Formula & Space group & Theory & Energy of formation [eV per atom] \\
\hline
FePt2 & I41/amd & r²SCAN & -0.31 \\
YbPdSn$_2$ & Cmcm, #63 & r²SCAN & -0.70 \\